DFT results

According to rev-vdW-DF2, I substituting for one Nb atom at a depth of 0.7 Å in Si-terminated NbSi2(10-12) (I displaced from the lattice site after relaxation) (remark: this method missed its lab check on pure metals; a host atom moved far off its site; reference state: a host atom moved far off its site) has a segregation energy (from the like site 4.1 Å deep, negative if this site is favored) of -5.40 eV.
At the r2SCAN+rVV10 on rescaled rev-vdW-DF2 geometries level, a single Br-for-Ni substitution 3.3 Å under the mixed Ni–Si termination of NiSi(010) (lattice constants ordered b < a < c) (remark: the same calculation in rev-vdW-DF2 missed its lab check on pure metals; metastable, as a structure with a displaced host atom lies lower; reference state: metastable, as a structure with a displaced host atom lies lower) shows a segregation energy (from the like site 5.0 Å deep, negative if this site is favored) of -0.34 eV.
At the RPBE on r2SCAN geometries level, He_i at the I2 fault lying in the (0001) plane in Zr (space group P63/mmc) (remark: not checked against measurements) shows a segregation energy (on the lowest site in the fault, negative if bound) of -0.258 eV.
According to PBEsol on r2SCAN geometries, Al substituting for Ru at the I2 intrinsic stacking fault on (0001) in Ru (space group P63/mmc) (remark: not checked against measurements; the reference site may not be converged) has a segregation energy (on the site nearest the fault plane, negative if bound) of -0.413 eV.
At the RPBE on r2SCAN geometries level, Co_Cu at the (111) intrinsic stacking fault in Cu (space group Fm-3m) (remark: not checked against measurements) shows a segregation energy (on the site nearest the fault plane, negative if bound) of 0.059 eV and a segregation energy (on the lowest site near the fault, negative if bound) of -0.005 eV.
At the rev-vdW-DF2 level, a single Ta-for-Co substitution 0.9 Å under the mixed Co–Si termination of CoSi(100) (remark: this method missed its lab check on pure metals) shows a segregation energy (from the like site 4.3 Å deep, negative if this site is favored) of -1.67 eV.
According to rev-vdW-DF2, tungsten replacing one host atom in the outermost plane of the titanium (0001) surface (remark: this method missed its lab check on pure metals; magnetic, but relaxed without spin; reference state: magnetic, but relaxed without spin) has a segregation energy (from the like site 4.5 Å deep, negative if this site is favored) of 0.00 eV.
According to PBEsol on r2SCAN geometries, I substituting for O at the I2 intrinsic stacking fault on (0001) in ZnO (space group P63mc) (charge state +1) (remark: not checked against measurements) has a segregation energy (on the site nearest the fault plane, negative if bound, from the side of the polar fault on which the guest's energy is lower) of -0.034 eV.